At the r2SCAN+rVV10 level, an I atom (bonded to 4 Cu of the surface; one of 2 alike) of reacted SiH2I2 (split into SiH2 (on Cu) and 2 × I (on Cu)) on pristine copper (100) substrate (surface coverage 0.99 nm⁻²) (remark: other products may be lower) shows a minimum adsorbate–substrate bond length d(I–Cu) of 2.60 Å, a length of the longest bond from iodine to surface copper of 2.83 Å and a z coordinate relative to the highest non-hydrogen atom of the slab without adsorbate of 2.1 Å.